Computed values

We ran r2SCAN on Mo substituting for Ir at the Σ3 (111)[1-10] symmetric tilt grain boundary in CsCl-type IrAl (most stable site, one solute atom per 0.62 nm²) and found that its distance from the Mo solute to the nearest Al atom is 2.65 angstrom, its distance from the Mo solute to the nearest Ir atom is 2.85 angstrom, its Bader charge on the Mo solute atom is -0.28 e, its m_Hirshfeld of the Mo solute is 1.54 Bohr magnetons and its Voronoi volume of the Mo solute is 14.5 Å3.
We ran r2SCAN on molybdenum substituting for aluminum at the (211) twin boundary in θ-CuAl2 (solute at its minimum-energy site, area per solute 0.74 nm²) and found that its distance from the Mo solute to the nearest Al atom is 2.58 angstrom, its distance from the Mo solute to the nearest Cu atom is 2.73 angstrom, its Bader charge on the Mo solute atom is -0.91 e, its m_Hirshfeld of the Mo solute is 0.00 Bohr magnetons and its Voronoi volume of the Mo solute is 15.3 Å3.